DFT results

InGaAl2Sb4 [#38], Cu_i^{0}, 32-atom cell, from the pure elements
functional: PET-OMat-S (machine-learned potential)
ΔE_f: 1.02 eV

Au4CuGa2 [#55], Ga_Cu^{0}, 28-atom cell, from the pure elements
functional: PET-OMAD-S (machine-learned potential)
ΔE_f: -0.10 eV

InAl8 [#139], In_Al^{0} (next to 10 Al and 2 In), 27-atom cell, Al-rich
functional: vdW-DF2
ΔE_f: -0.11 eV

MgMnBi2S4Cl2 [#12], Cl_i^{0}, 30-atom cell, from the pure elements
functional: BEEF-vdW
remark: not the ground state; doubtful: it includes the strain energy of another functional's geometry
ΔE_f: 1.11 eV

WSi4C5 [#160], O_i^{0}, 40-atom cell, from the pure elements
functional: PBEsol
ΔE_f: -0.83 eV

InGa7P2As6 [#1], Va_Ga^{0} (site 5 of 7), 32-atom cell, from the pure elements
functional: r²SCAN
remark: doubtful
ΔE_f: 4.08 eV

HfTi3VN5 [#8], H_i^{0}, 30-atom cell, from the pure elements
functional: PBEsol
ΔE_f: 1.93 eV

Ca2MgPt7P3 [I-4m2], neutral Pt vacancy (site 2 of 4), 26-atom cell, from the pure elements
functional: r²SCAN+rVV10
ΔE_f: 1.79 eV

Ti3Pt2NiSi3 [P3m1], neutral Pt vacancy (site 2 of 2), 36-atom cell, from the pure elements
functional: r²SCAN
ΔE_f: 3.37 eV

Mg2ZrPt9 [P4/mmm], neutral Mg-on-Pt antisite (site 1 of 4), 24-atom cell, from the pure elements
functional: PBEsol
ΔE_f: 0.55 eV

Au3SnSb2 [#139], Va_Au^{0} (next to 2 Sb and 4 Sn), 30-atom cell, from the pure elements
functional: HSE06
remark: doubtful: it includes the strain energy of another functional's geometry
ΔE_f: 1.19 eV

anti-NiAs-type rhodium monoboride, Va_B^{0}, 32-atom cell, B-rich
functional: PBEsol
ΔE_f: 0.76 eV

Al5BN3As3 [P3m1], neutral N vacancy (site 1 of 3), 48-atom cell, from the pure elements
functional: LDA
remark: doubtful: it includes the strain energy of another functional's geometry
ΔE_f: 3.76 eV

Cs2BaThS4 [#10], S_Th^{0}, 32-atom cell, from the pure elements
functional: r²SCAN+D4
ΔE_f: 9.32 eV

Ti2Si [#157], Va_Ti^{0} (11-fold site), 27-atom cell, Si-rich
functional: r²SCAN
ΔE_f: 2.91 eV

Ba4Ga2O [#11], Ga_i^{0}, 28-atom cell, from the pure elements
functional: LDA
remark: doubtful: it includes the strain energy of another functional's geometry
ΔE_f: -1.11 eV

NbSnPt2S8 [#12], Pt_S^{0} (site 2 of 4), 24-atom cell, from the pure elements
functional: rVV10
ΔE_f: 1.22 eV

Zr3Ru4Ga [P4/mmm], neutral Ga-on-Zr antisite (8-fold site), 32-atom cell, from the pure elements
functional: MACE-MPA-0 (machine-learned potential)
ΔE_f: 0.62 eV

Zr3PtN [Cmcm], neutral N vacancy, 30-atom cell, from the pure elements
functional: PET-MAD-S 1.6 (machine-learned potential)
ΔE_f: 4.59 eV

Y2SSeH2 [#164], Se_S^{0}, 54-atom cell, from the pure elements
functional: SCAN+rVV10
remark: doubtful: it includes the strain energy of another functional's geometry
ΔE_f: 0.64 eV

Hf4PtSe6Te4 [#156], Va_Se^{0} (site 2 of 6), 45-atom cell, from the pure elements
functional: rVV10
ΔE_f: 3.46 eV

Ta2Fe3Co [#166], Ta_Fe^{0}, 24-atom cell, from the pure elements
functional: r²SCAN
ΔE_f: 0.44 eV

SnGe3O8 [#12], Va_O^{0} (site 2 of 3), 36-atom cell, from the pure elements
functional: r²SCAN
ΔE_f: 4.25 eV

PtAu7 [#225], Au_i^{0}, 32-atom cell, Pt-rich
functional: PBEsol
ΔE_f: 4.59 eV